Simulation summary

According to DFT-r2SCAN, Ga₃Ni₃Ir₃MgLi₂ (Imm2) has a mean distance from Li to its 8 nearest neighbours of 2.516 Å.